First-principles data

We ran TASK on the (100) surface of YNbIr2Sb2 (Pmn21) (8.9 Å film) and found that its calculated minimum vertical band gap is 0.213 eV.
We ran hybrid DFT (HSE06) on a neutral Ga monovacancy (site 1 of 6) in Ga₃AlN₃As (Pm) (32-atom cell, from the pure elements) (remark: doubtful: it includes the strain energy of another functional's geometry) and found that its formation energy E_f is 2.08 eV.
When the (100) surface of YIr4Ge6 (I-42m) (9.9 Å film) is calculated with rev-vdW-DF2, the calculated energy band gap is 0.00 eV.
We ran HISS on YRuAl11 (C2/m) and found that its N(E) within ~0.4 eV of E_F is 0.326 states/eV per atom.
When a neutral Hg interstitial in Cu2HgSiSe4 (I-42m) (32-atom cell) is calculated with DFT (r2SCAN), the largest atomic shift in the host crystal is 1.695 Å.
We ran DFT (r2SCAN) on a neutral Pd monovacancy in BaLaPd₂As₂ (P3̄m1) (24-atom cell, from the pure elements) and found that its formation energy E_f is 1.10 eV.
When SrSn₂Te₃ (112̄0) (P3̄m1) (4.5 Å film) is calculated with hybrid DFT (HSE06), the calculated energy band gap is 2.30 eV.
We ran r2SCAN+SOC on a neutral Ag monovacancy in Ca₃Pd₇Ag₂ (C2/m) (36-atom cell) and found that its N(E) within ~0.4 eV of E_F is 0.441 states/eV per atom.
We ran SCAN+rVV10 on CsAuClF₂ (100) (C2/m) (9.4 Å film) and found that its calculated energy band gap is 1.38 eV.
We ran hybrid DFT (HSE06) on a Br-on-Se substitution in Sc₂S₂Se (Immm) (1 in 7) and found that its calculated largest gap near E_F is 2.164 eV and its calculated occupied-unoccupied gap is 0.000 eV.
We ran MEAM (force field) on MnFe₃Ni₂ (110) (P4mm) (8.0 Å film) and found that its γ_surf is 1.89 J m-2.
We ran r2SCAN+SOC on the (100) surface of Ta3NbP4 (Imm2) (8.2 Å film) and found that its E_vac − E_F is 4.17 eV.